Simulation summary

| Compound | Case | Functional | Remark | Result |
|---|---|---|---|---|
| the reaction Ti(CH3)Cl3* + SiH3* → Ti(CH3)Cl2* + SiH3Cl* on Si/Ti-terminated Ti5Si3(0001) | - | harmonic transition-state theory on rev-vdW-DF2 | this method missed its lab check on barriers; the program warned about an electronic state; no saddle was found on the path | 300 °C reverse rate constant per site at unit coverages, log10(k/s⁻¹) 0.3 |
| layer of (001)-oriented m-HfO2 with an amorphous SiO2 underlayer | O atom (bonded to 2 Si at 1.57 to 1.76 Å with an angle of 133°; 2.3 Å from the defect's centre; 5.0 Å into the amorphous SiO2 from the interface) at interstitial H (charge -1; 4.7 Å into the amorphous SiO2 from the interface) in a stack | HSE06 ΔSCF | atoms' shifts narrowly missed their lab check; one small model of the interface | change in the same atom's O 1s binding energy on introducing the defect -2.74 eV |
| BaZrO3 perovskite with 2 Nd on Ba sites and 1 barium vacancy per 8 f.u. | most stable configuration found, fully relaxed cell, orthorhombic Pmm2 | PBEsol | not checked against measurements | lowest non-acoustic phonon frequency at the gamma point (39-atom cell, LO-TO splitting omitted) 48 cm-1; maximum optical phonon frequency at Γ (39-atom cell, LO–TO splitting neglected) 783 cm-1 |
| amorphous Ga2O3 | O atom (bonded to 3 Ga; 2.96 Å from the defect) at an O vacancy (charge +2; the missing O was bonded to 3 Ga; nearest metals Ga at 1.7 Å, Ga at 2.0 Å, Ga at 2.8 Å, Ga at 3.3 Å and Ga at 3.3 Å) | r2SCAN | not checked against measurements; a learned potential made the glass; includes a lasting rearrangement of the glass; without the cell's charged background, about 0.2 eV higher per unit of positive charge; with the core hole its sign may differ | O 1s binding energy shift without final-state effects, relative to the O average in the defect-free film -0.07 eV; initial-state O 1s core-level shift (CLS) from the same atom's binding energy in the pristine structure 0.13 eV |
| SiO2/Si(001) stack compressed biaxially by 1.5% | O atom (bonded to 2 Si at 1.60 to 1.71 Å with an angle of 140°; 3.0 Å from the defect's centre; 1.8 Å into the amorphous SiO2 from the interface) at interstitial O (charge -1; spin moment 1 μB; 4.1 Å into the amorphous SiO2 from the interface) in a stack | PBEsol ΔSCF on HSE06 geometries | atoms' shifts narrowly missed their lab check; one small model of the interface; includes a wider rearrangement of the stack; atoms move off their sites; a lower structure may be missing; not converged with the cell's size | initial-state component of the O 1s binding-energy shift, referenced to the average peak position inside the pristine a-SiO2 -0.92 eV |
| gaseous Ni(SiCl3)(tmeda)Cl | tmeda: tetramethylethylenediamine | PW6B95-D3(BJ)//ωB97X-D3(BJ) | a ground state's spin is unsure | E(singlet) − E(triplet) 10.6 kJ mol⁻¹ |
| the reaction HCOOH* → CHOH* + O* on Ir(111) precovered with 1.2 (EtCp) per nm² | 1.61 nm² cell | harmonic transition-state theory on rev-vdW-DF2 | this method missed its lab check on clean surfaces' barriers | log10 of the forward rate constant in s⁻¹ at 200 °C 4.2; log10 of the forward rate constant in s⁻¹ at 300 °C 5.6; log10 of the forward rate constant in s⁻¹ at 400 °C 6.5; 300 °C reverse rate constant per site at unit coverages, log10(k/s⁻¹) 7.5 |
| In-Ga-Zn oxide (amorphous, 2:1:3 metal atomic ratio) | O atom (of a hydroxyl; neighbours Zn at 2.02 Å (which has 5 O), In at 2.17 Å (6 O), Zn at 2.18 Å (5 O); H at 0.981 Å; 0.98 Å from the defect) at interstitial H (charge +1; as a hydroxyl; nearest metals Zn at 2.4 Å, Ga at 2.4 Å, In at 2.4 Å, Zn at 2.6 Å and In at 2.7 Å) | HSE06 ΔSCF on r²SCAN geometries | a learned potential made the glass; includes a lasting rearrangement of the glass; without the cell's charged background, about 0.2 eV higher per unit of positive charge | O 1s binding energy relative to the average for oxygen in the defect-free film 1.34 eV |